Calculated properties

Formula & Symmetry & System & Functional & Remark & Result \\
\hline
Fe2CoNi3B6 & Amm2 & Pd substituting for Ni (site 2 of 2), 1 in 6 & PW91 & - & electronic density of states near the Fermi level (within about 0.4 eV) 0.447 states/eV per atom; spin polarization ratio near the Fermi energy -10.40 %; total magnetic moment per cell 5.362 μB; maximum local spin moment 1.219 μB \\
MgCd3O4 & Pm-3m & - & PBEsol & doubtful & electronic density of states near the Fermi level (within about 0.4 eV) 0.028 states/eV per atom \\
MgHg2STe2 & P3m1 & (11-20) surface plane, film 8.9 angstroms in thickness & r²SCAN & - & conduction band minimum below the vacuum level 4.23 eV \\
TiVO4 & P-421m & (100) surface, 6.8 Å film & PBEsol & - & E_vac − EF 5.41 eV \\